Computed values

[RPBE//rev-vdW-DF2] HCOOH adsorbed on Ru(0001) precovered with 9.8 O per nm², 1.02 nm² cell (remark: the same calculation in rev-vdW-DF2 missed its lab check on clean surfaces): adsorption energy (negative values indicate binding) = -0.11 eV, E_ads − E_ads(clean surface), positive if weaker = 0.07 eV